First-principles data

| crystal | symmetry | method | fraction of the positive contribution to thermal expansion canceled by modes with negative Grüneisen parameters at room temperature (r2SCAN) [%] | r2SCAN full-QHA average linear CTE at room temperature [ppm/K] |
|---|---|---|---|---|
| AlRhO3 | C2/m | r²SCAN | 7 | 3.2 |